Q: What does rev-vdW-DF2 give for AlH(CH3)2 on the Al/Ni-terminated (110) surface of NiAl at an initial Cl coverage of 7.5 atoms nm⁻² (in-plane cell area 0.94 nm²) (remark: the layer rearranges into a higher form than its reference, and a lower one may exist)?
A: The shortest adsorbate-to-substrate Al–Ni bond distance is 2.53 Å, the shortest Al(adsorbate)–Al(surface) bond length is 2.81 Å, the shortest adsorbate-to-substrate C–Al bond distance is 2.42 Å, the shortest adsorbate-to-substrate H–Ni bond distance is 1.53 Å, the largest Al-C bond length inside the adsorbate is 2.04 Å and the Al–H bond length in the adsorbate is 1.90 Å.